Computed values

Formula & Space group & Case & Method & Remark & ⁴⁷Ti anisotropic hyperfine coupling b (A∥ = a + 2b) [MHz] \\
\hline
HfO2 & Pca2_1 & Ti_Hf, charge +2, spin 1, about C1 symmetry, nucleus: Ti with 7 O at 1.91 to 2.25 Å, part of the defect, 2.25 Å from the atom with the most spin & DD-PBE0 on HSE06 geometries & transition-metal guests' couplings missed their lab check; a lower, rearranged state exists; the electron may be partly the host's own; the orbital term is left out, and may be large & 0.10 \\